{"formula": "LiGe", "sg": "I4₁/amd", "xc": "DFT-r2SCAN", "formation energy [eV/atom]": -0.26}
{"formula": "MgZr₆Al₃C₈", "sg": "Pm", "case": "wavelength: 633, thickness: 10", "xc": "DFT-r2SCAN", "color coordinate a*": 11, "CIE b*": 0.0, "CIELAB chroma": 11, "solar absorptance of a flat surface [%]": 56, "daylight transmittance at a film thickness of 10 nm [%]": 49, "width of the photon-energy range with indefinite permittivity [eV]": 0.73}
{"formula": "AgTaI₆", "sg": "R3̄", "xc": "r2SCAN+rVV10", "incompressibility [GPa]": 24}
{"formula": "Ag₂BiZn₂GaTe₂O₁₂", "sg": "I4₁/acd", "xc": "DFT-r2SCAN", "formation energy [eV/atom]": -1.21}
{"formula": "RaTiO₃", "sg": "R3m", "xc": "DFT-HSE06", "computed Eg (direct) [eV]": 4.75}
{"formula": "NaPd₄Sn₄", "sg": "I4/m", "case": "(110) facet", "xc": "DFT-r2SCAN", "WF [eV]": 3.70}
{"formula": "TlNbSe₃", "sg": "P2₁2₁2₁", "case": "(001) facet, another cut", "xc": "r2SCAN+rVV10", "surface energy [J/m2]": 0.37}
{"formula": "KZnAl2P3", "sg": "Ama2", "xc": "DFT-r2SCAN", "V/N [Å3/atom]": 22.2}
{"formula": "Mn₂AlPN₄", "sg": "I4̄", "xc": "DFT-r2SCAN", "maximum magnetic moment on an individual atom [μB]": 3.81, "magnetisation μ0M [T]": 0.00, "energetic preference for ferromagnetism over the lowest-lying alternative ordering [meV per magnetic atom]": -349}
{"formula": "In₂AlF₉", "sg": "P321", "case": "(101̄2) facet", "xc": "DFT-r2SCAN", "surface energy [J/m2]": 0.86}
{"formula": "BaWO₃F₂", "sg": "Pmn2₁", "xc": "DFT-HSE06", "high-frequency dielectric constant": 2.82, "minimum optical phonon frequency at q = 0 [cm-1]": 26, "highest phonon frequency at Γ with the non-analytical term correction [cm-1]": 991}
{"formula": "SbICl₂", "sg": "P2₁/m", "xc": "HSE06+D3", "formation energy [eV/atom]": -0.75}